First-principles data

BLYP+U run on ZnS, (110) film, about 10 Å thick, with Te for the outermost S finished: E_vac − E_CBM = 2.97 eV
HSE06@PBE run on RbAuIBr₂ [P1̄, no. 2] finished: calculated maximum gap around the Fermi energy = 1.351 eV, calculated HOMO-LUMO gap = 0.872 eV
DFT-PBE run on W₂GeSi₃ [Amm2, no. 38] finished: V/N = 14.1 Å^3/atom
PET-OMAD-S (machine-learned potential) run on KAgSb₂S₄ [C2, no. 5] finished: V/N = 26.1 Å^3/atom
r2SCAN+D3(BJ) run on Ga₂TeSe [P3̄m1, no. 164], two-dimensional structure, 2 layers finished: cleavage energy Ecl = 0.25 J m-2
DFT-PBE run on nickel diselenide (NiSe₂) [Pa3̄, no. 205] finished: density of states within about 0.4 eV of the Fermi energy = 0.596 states/eV per atom
DFT-PBEsol run on CoAgAl₂ [P4/mmm, no. 123], neutral aluminum-on-cobalt antisite defect, under -2.4% of biaxial strain in the (001) plane (on the ordered crystal's own axes), 32-atom cell (remark: doubtful) finished: net spin magnetic moment per cell = 1.289 Bohr magnetons
PBE+D3(BJ) run on NbWS₂Se₂ [Cm, no. 8] finished: average spacing between neighboring layers = 6.027 Å
DFT-PBE run on Mg₂Cd₂Se₃Te [P3m1, no. 156], (112̄0) surface, 6.6 Å film finished: E_vac − E_CBM = 3.79 eV
DFT-PBE run on Hf₃Ge₂ [P4/mbm, no. 127], hafnium-site niobium (4-fold site), 1 in 18 finished: density of states within about 0.4 eV of the Fermi energy = 0.607 states/eV per atom
DFT-PBEsol run on GePb₂SiC₃Sn [P1, no. 1] finished: ΔE_mix vs. Cm GeSi₃C₃Sn and Cm GePb₃C₃Sn = -7.166 meV per atom
DFT-PBEsol run on Ga₃AlP₃As [R3m, no. 160], (112̄0) surface, 3.9 Å film finished: valence band maximum below the vacuum level = 5.60 eV